Simulation summary

Task: estimate the r2SCAN meta-GGA result for diffusion of the Si_Hf-Va_Hf complex in HfO2 (hafnium oxide) (space group Pca21) (polar orthorhombic, net charge -4).
Answer: E_mig along [1 0 0] 3.43 eV, peak energy of the highest guest-atom jump 2.68 eV, upper bound on the migration barrier in the (0 1 0) plane 3.52 eV and upper bound on the 3D migration barrier 4.38 eV

Task: estimate the r2SCAN meta-GGA result for interstitial H (H_i) diffusion in GaN (gallium nitride) (space group P63mc) (wurtzite, singly positive).
Answer: migration barrier within the (0 0 1) plane 1.02 eV and upper bound on the 3D migration barrier 1.15 eV

Q: What does RPA+ on r2SCAN's orbitals give for Ti migration by the interstitial mechanism in ZnS (zinc-blende, charge +1, unpaired electrons: 3) (remark: If the spin changes on the way, to 1 unpaired electrons, the barrier in r2SCAN could be as low as 1.22 eV; If the spin changes on the way, to 1 unpaired electrons, the barrier in HSE06 could be as low as 1.34 eV; this method missed its lab check)?
A: The migration energy E_m for 3D transport is 1.54 eV.

Task: estimate the HSE06 hybrid DFT result for interstitial Fe (Fe_i) diffusion in ordered Hf0.5Zr0.5O2 (space group Pc) (ordered ferroelectric, net charge 0, unpaired electrons: 2).
Answer: E_mig along [1 0 0] 1.73 eV